Calculated properties

Sn on Si's site near the interface of SiO2 on the polar faces of 4H-SiC, 1.2 Å into the amorphous SiO2 from interface 2, the C face, (000-1), of 4H-SiC against SiO2, at a site bonded to 1 C + 3 O | TASK (remark: one site in one model; includes a wider rearrangement of the stack; its depth differs with its charge; the same calculation in HSE06 missed its lab check) | disproportionation energy U_eff for 2 D^q → D^(q+1) + D^(q−1), q = -1 0.56 eV
interstitial O in amorphous InGaZnO4 of low density (5.53 g/cm³), at a site where it rests at charge 0 as a peroxide ion, with O bonded to Zn at 1.89 Å, In at 2.10 Å, and O bonded to Ga at 1.88 Å, Zn at 2.13 Å | r²SCAN (remark: a learned potential made the glass; not checked against measurements, and a related check on crystals missed; a single hole may be bound too weakly; one site in one model; the holes would rather be in the valence band) | effective U of the defect 0.78 eV